Calculated properties

Task: estimate the RPBE//rev-vdW-DF2 result for the reaction Mo(C6H6)* → Mo(cyclo[CCHCHCHCHCH])* + H* on Si-terminated Mo3Si(110) precovered with 17.7 Si per nm² (1.35 nm² cell) (remark: the barrier may be far too high, as the path may not begin at the reactant's lowest pose; the surface itself rearranges; the search may have missed a lower arrangement of the layer; the barrier may be too low, as DFT didn't follow the whole path; it binds differently on the clean surface).
Answer: TS energy shift, covered minus clean surface, gas-referenced -0.50 eV